Calculated properties

Task: estimate the LDA (VWN) result for wurtzite BeTe (space group P6_3mc) (remark: doubtful).
Answer: CBM effective mass 0.36 m0